DFT results

RPBE//rev-vdW-DF2 run on CuCl adsorbed on the Al-terminated θ-CuAl₂(001) surface (remark: the same calculation in rev-vdW-DF2 missed its lab check on binding energies; some starts fell apart, so it may be short-lived) finished: harmonic free energy of adsorption at 10 Pa (200 °C) = -1.53 eV, harmonic free energy of adsorption at 10 Pa (300 °C) = -1.29 eV, harmonic free energy of adsorption at 10 Pa (400 °C) = -1.05 eV
harmonic transition-state theory on RPBE//rev-vdW-DF2 run on cleavage of bromine from surface-bound CH₃Br, with CH₃ and Br both staying adsorbed, on tetragonal MoSi₂(112) terminated by silicon finished: log10 of the forward rate constant in s⁻¹ (200 °C) = 5.4, log10 of the forward rate constant in s⁻¹ (300 °C) = 6.5, log10 of the forward rate constant in s⁻¹ (400 °C) = 7.3, log10 of the backward rate constant in s⁻¹ (300 °C, per site at unit coverages) = -12.7, log10 of the reaction probability per collision from the gas (300 °C) = -8.7
PBEsol on r2SCAN+rVV10 geometries run on Sc_Hf at the 180° domain wall on (010) in polar orthorhombic HfO₂ (space group Pca2_1), defect of charge -1 at (0, 0, 0) in paraelectric parent coordinates, one per 53 Å² of Pbca-like wall, tetragonal pattern inverted, polar layers unshifted (remark: not checked against measurements; uncorrected for its images' field, which can attract the wall) finished: binding energy to the wall (positive if they attract) = 0.017 eV, size of its energy difference between the two domains = 0.000 eV
DFT (PBEsol) run on perovskite SrTiO3 with 1 Hf for Ti in 4 formula units, (001) film clamped to the lattice of SrVO3, space group P4, pseudocubic axes a ≤ b (remark: the same calculation in r2SCAN+rVV10 missed its lab check; for one orientation of the dopants; the cell is polar, so this may be a frozen ferroelectric's response; r2SCAN+rVV10 missed a lab check of how strain shifts anatase's soft mode; omits the quantum motion that keeps real SrTiO3 non-polar) finished: soft-mode frequency along a = 134 cm-1, soft-mode frequency along b = 134 cm-1, soft-mode frequency along c = 128 cm-1, soft-mode share of the ionic permittivity along a = 0.18, soft-mode share of the ionic permittivity along b = 0.18, soft-mode share of the ionic permittivity along c = 0.31
r2SCAN+rVV10 run on Pb:HfO₂ in the non-polar Pbcn phase, with Pb on 6.25% of cation sites and compensating V_O on 3.12% of O sites, cell and ions relaxed to zero stress, single Hf₃₀Pb₂O₆₂ SQS cell (remark: not checked against measurements) finished: energy relative to the polar Pca21 phase = 76.1 meV per formula unit
r2SCAN-D4/SMD//B3LYP-D4 with no outer waters and a literature proton hydration energy run on dissociation C₉H₇NO ⇌ C₉H₆NO⁻ + H⁺ in water, ligand, in any protonation state: 8-hydroxyquinolinate (remark: the same calculation in ωB97M-V/SMD missed its lab check; the method's mean absolute error on like measurements is 3.4 log units) finished: pKa at 25 °C = 14.5
DFT (r2SCAN) run on monoclinic P21/c Hf₀.₅Zr₀.₅O₂ with 3.12% cation-site Ca doping and 1.56% of O sites vacant for charge compensation, polar-phase (111) in-plane lattice, ε_∥ = 0%, this phase in its lowest-energy epitaxial orientation, single quasirandom Zr₁₆Hf₁₅CaO₆₃ supercell (remark: not checked against measurements; the monoclinic phase is strongly distorted) finished: shortest edge of the pseudocubic cell = 5.089 Å, middle edge of the pseudocubic cell = 5.190 Å, longest edge of the pseudocubic cell = 5.422 Å
DFT (r2SCAN) run on wurtzite-structure Al₀.₆₇Sc₀.₃₃N with 8.33% of its cation sites occupied by La, (0001) film, 0% biaxial strain, one Al₂₈Sc₁₆La₄N₄₈ SQS, single-domain (remark: not checked against measurements) finished: piezoelectric constant e33 = 2.32 C/m², piezoelectric constant e31 = -0.60 C/m², piezoelectric constant e15 = -0.41 C/m², piezoelectric constant e31,f of a clamped film = -1.90 C/m²
r2SCAN + one-dimensional multiphonon theory with HSE06 coupling run on wurtzite AlN, Cᵢ, total magnetic moment 1 μB for q = -1 and 0 μB for q = -2, metastable configuration at q = -2 (remark: such values missed their lab check badly, and real capture can be far faster) finished: direct multiphonon capture cross-section at 300 K (electron capture at charge -1) = 2.3e-17 cm²
PBEsol on HSE06 geometries run on tetragonal rutile SnO₂, Al_Sn, charge 0, spin 1/2, about C2v symmetry, nucleus: Al with 6 O at 1.85 to 2.12 Å, part of the defect, 2.12 Å from the atom with the most spin (remark: the isotropic part lacks core polarization) finished: isotropic ²⁷Al hyperfine coupling a = -12.0 MHz, axial ²⁷Al hyperfine coupling b (A∥ = a + 2b) = 0.34 MHz
CCSD(T)//PBE0-D3(BJ) run on gas-phase reaction Hf(MeCp)I3 → Hf(MeCp)I2 + I (remark: not checked against measurements) finished: bond dissociation enthalpy at 298 K = 344.3 kJ/mol
PBE0-D3(BJ)/SMD//B3LYP-D4 run on the aqueous cleavage of the Si-Cl bond of SiH3-Cl by HF2⁻, 3 further explicit waters, etchant at 1 mol/L, an alternative to the lowest path found, associative path (remark: this method missed its lab check; rough, as a constrained structure stands in for a saddle) finished: Gibbs energy barrier at 25 °C (largest rise from the reactants or any minimum reached first) = 30.4 kJ/mol
RPBE//r2SCAN+rVV10 run on otherwise H-terminated 4H-SiC(0001) with bilayer steps, reaction NH3(g) → NH2* + H* (dissociative adsorption) at two neighbouring atoms of a step's edge (bare C and bare C), 2.62 nm² supercell (remark: r2SCAN+rVV10 missed its lab check on barriers; a spin crossing wasn't calculated) finished: activation barrier (from the adsorbed state) = 0.19 eV, transition-state energy (relative to the separated reactants) = -0.43 eV, reverse barrier = 1.76 eV
LAK on r2SCAN geometries run on a-InGaZnO₄ (cooling rate 3 K/ps), O vacancy holding one H (charge 0; as H on metal; the missing O was bonded to 1 In, 1 Ga and 1 Zn; nearest metals Ga at 2.0 Å, In at 2.0 Å, Zn at 2.1 Å, Zn at 2.8 Å and Ga at 3.0 Å) (remark: not checked against measurements; a learned potential made the glass; it may ionize in a larger cell; this form is never the stable one in HSE06) finished: standard deviation of the whole ESR pattern from In, Ga and H hyperfine splittings = 157.9 mT, standard deviation of the whole ESR pattern from In, Ga and H hyperfine splittings (without the nucleus that adds most) = 70.0 mT, participation ratio of the spin (as a share of a cell of about 170 atoms) = 0.051
r2SCAN+rVV10 run on hydrogen-covered Si(001) with a (2×1) reconstruction, reaction GeH3SiH3(g) + H* → GeH3* + SiH4(g) (exchange with a surface group; the molecule's Ge atom gives one of its own H atoms to the leaving group, and takes the surface's) at a surface Ge atom next to Ge, cell area 2.36 nm² finished: change in the cell's outward dipole (after the step, with any gaseous product gone, from the surface before the step) = 0.02 e Å
r2SCAN+rVV10 run on F-containing amorphous Al₂O₃ (restructured, HF uptake of 3.6 molecules nm⁻²), 1.11 nm² supercell (remark: a rebuilt layer, which a real surface needn't reach; from a provisional projection; one patch of a glass that a learned potential made) finished: mean H-O ICOHP (added H bonded to 1 O) = -8.94 eV, mean H-O bond order ICOBI (added H bonded to 1 O) = 0.72
ωB97M-V/C-PCM//B3LYP-D4 run on H₃PO₄-aided aqueous reaction of water with the SiO₂ model cluster Si(OH)F₂-OSi(OH)₃ that breaks the Si–O bond, 3 additional explicit H₂O, etchant at 1 mol L⁻¹, associative reaction path (remark: this method missed its lab check; in ωB97M-V/SMD it lies below a neighboring minimum, so is no barrier from that side) finished: Gibbs energy of the third transition state relative to the separated reactants (H transfer, 25 °C) = 51.8 kJ/mol
LAK on r2SCAN geometries run on amorphous In-Zn oxide (In:Zn = 2:1), O atom (bonded to 3 In; 3.94 Å from the defect) at an O vacancy holding one H (charge -1; as H on metal; the missing O was bonded to 3 In; nearest metals In at 2.0 Å, In at 2.0 Å, In at 2.2 Å, In at 3.3 Å and In at 3.8 Å) (remark: such values missed their lab check; a learned potential made the glass; the structure isn't a minimum in HSE06; it may ionize in a larger cell; metals trap two of the electrons, and in HSE06 such forms are almost never as stable as charge +1; includes a lasting rearrangement of the glass) finished: quadrupole coupling C_Q of ¹⁷O = 4.09 MHz
r2SCAN+rVV10 run on NiAl(110), terrace coverage 1.1 Cl/nm², etch step *Ni + *Cl → NiCl(g) (the Ni is an adatom, and takes Cl from the terrace), 0.92 nm² supercell (remark: not checked against measurements; another form of the site takes a further ligand with no barrier; the open-shell product is less sure) finished: reaction energy (to the separated products) = 3.13 eV
PBE0-D3(BJ) run on gaseous AlF3(NH3) finished: dipole moment = 6.26 D, HOMO energy = -10.42 eV, theoretical HOMO-LUMO gap = 9.27 eV, zero-point energy = 123.6 kJ/mol, standard entropy at 298 K = 336 J/(mol K), harmonic wavenumber of the strongest infrared band = 886 cm-1
r2SCAN on r2SCAN+rVV10 geometries run on uncovered (111) face of iridium, C atom (bonded to H, 2 C and Hf; one of 5 alike) of intact adsorbed HfCp(NMe2)3, adsorbate coverage of 0.98 per nm² finished: Bader charge of C (ground state) = -0.19 e, range of the initial-state C 1s shifts over the like atoms (highest less lowest) = 0.11 eV
r2SCAN-D4//ωB97X-D3(BJ) run on reaction CoF(CO)(g) + e⁻ → CoF⁻(g) + CO⁺(g) + e⁻ (remark: not checked against measurements) finished: thermochemical threshold energy at 0 K = 14.78 eV
hybrid DFT (HSE06) run on Si dangling bond (backed by two Si and one O) with P in place of the Si near the interface of HfO2 on Si(001), 0.5 Å into the silicon from its upper (001) interface with HfO₂ (interface 1) (remark: one site in one model) finished: net spin moment (charge state -1) = 1 μB, length of the P atom's shortest bond, to Si (charge state -1) = 2.259 Å, intrinsic atomic orbital (IAO) charge of the P atom (charge state -1) = -0.15 e, largest Hirshfeld spin of one atom, on P (charge state -1) = 0.66 μB
a collision-limit estimate on r2SCAN-D4//PBE0-D3(BJ) run on the gas-phase reaction SnH3(NEt2) → SnH2(NEt2) + H (remark: not checked against measurements) finished: log10 of an upper bound on the high-pressure rate constant in s⁻¹ (200 °C) = -13.9, log10 of an upper bound on the high-pressure rate constant in s⁻¹ (300 °C) = -8.6, log10 of an upper bound on the high-pressure rate constant in s⁻¹ (400 °C) = -4.8
DFT (r2SCAN) run on amorphous In-Ga oxide (In:Ga = 2:1), In atom (bonded to 4 O; to 5 O without the defect; 2.97 Å from the defect) at interstitial H (charge -1; as H on metal; nearest metals In at 1.9 Å, Ga at 2.4 Å, In at 2.6 Å, Ga at 2.9 Å and In at 3.0 Å) (remark: not checked against measurements; a learned potential made the glass; usually not the lowest form at this charge; without the cell's charged background, about 0.2 eV higher per unit of positive charge; with the core hole its sign may differ) finished: initial-state In 1s binding-energy shift (relative to its element's mean in the defect-free film) = 0.39 eV, initial-state In 1s binding-energy shift (relative to the same atom without the defect) = 0.12 eV
PBEsol on r2SCAN geometries run on Ru (space group No. 194), substitutional As solute on the Ru site at a coherent (101̄2) twin boundary (remark: not checked against measurements; the reference site may not be converged) finished: segregation energy (on the tighter site in the fault plane, negative if bound) = -1.071 eV
ωB97X-D3(BJ) run on gaseous BH3(SMe2)⁺, doublet, cation of: (dimethyl sulfide)trihydridoboron finished: Hirshfeld charge on the B atom = 0.09 e, least positive Hirshfeld charge on one lone H on the central B = -0.01 e, most positive Hirshfeld charge on one lone H on the central B = 0.10 e, Hirshfeld charge on the dimethyl sulfide ligand = 0.72 e, Hirshfeld spin population on the B atom = 0.43, lowest Hirshfeld spin population on one lone H on the central B = 0.02
transition-state theory on r2SCAN+rVV10 (no better than guessing on published processes) run on OH-terminated amorphous MoO₃ (4.1 groups/nm², a model for natively oxidized Mo) relative to OH-terminated amorphous SiO₂ (4.1 groups/nm²), initial uptake of dichlorobis(cyclopentadienyl)hafnium with no inhibitor, precursor pressure at the surface 10 Pa (remark: this method missed its lab check on sticking probabilities; first steps on ideal surfaces, not a film's selectivity; one patch of a glass that a learned potential made; the reference surface relaxed to a lower form; the slab has a lower form; this approach missed its lab check on selectivity; uptake on SiO2 may be too low; uptake on oxidised Mo is rough) finished: log10 of the uptake rate on oxidised Mo over that on SiO2 (250 °C) = 3.0, log10 of the uptake rate on oxidised Mo over that on SiO2 (350 °C) = 3.6
ωB97M-V/C-PCM//B3LYP-D4 run on NH₃-aided aqueous reaction of water with the Ga₂O₃ model cluster Ga(OH)₂(H₂O)-OGa(OH)₂(H₂O) that breaks the Ga–O bond, with 3 extra water molecules treated explicitly, 1 mol L⁻¹ etchant, via hydrolysis (remark: this method missed its lab check; the change with temperature is unreliable; the metal has fewer neighbors than in many solids, so may react far more easily than its film; the metal may hold too few waters; ωB97M-V's barriers on metals are below measured ones; forms with a further bridge, which can be much lower, were left out) finished: log10 of the Eyring rate per bond in s⁻¹ (80 °C, 1 mol/L of etchant) = 8.3
ωB97M-V//ωB97X-D3(BJ) run on Zn(CH₃)₂ + SiH₂Cl₂ → Zn(CH₃)Cl + SiH₂ClCH₃ (gas-phase ligand exchange) (remark: not checked against measurements) finished: activation enthalpy at 298 K (from separated reactants, singlet path) = 95.3 kJ/mol
PBE0-D3(BJ)//ωB97X-D3(BJ) run on gas-phase dissociative electron attachment e⁻ + Se(NEtMe)(OH) → Se(OH) + NEtMe⁻ (remark: not checked against measurements) finished: thermochemical threshold energy at 0 K = 1.67 eV
DFT (PBEsol) run on anatase phase of TiO₂, monodomain epitaxial (101) film, misfit strain -3%, C2/m symmetry, ideal anatase cell setting, at 0 K and constant strain (remark: the same calculation in r2SCAN+rVV10 missed its lab check) finished: lowest principal static permittivity = 23.4, middle principal static permittivity = 38.4, highest principal static permittivity = 68.1